With DFT (PBEsol), we obtain for a neutral Ag-on-Au antisite (next to 3 Ag, 7 Au and 2 Pt) in Ag1 Au4 Pt1 (space group Cmc2_1, orthorhombic) (36-atom cell, from the pure elements) a formation energy of -0.06 eV.
Calculations on a neutral F monovacancy in F6 Na2 Sn1 (space group P-31m, trigonal) (27-atom cell, from the pure elements) with hybrid DFT (HSE06) (remark: doubtful: it includes the strain energy of another functional's geometry) yield a formation energy of 5.00 eV.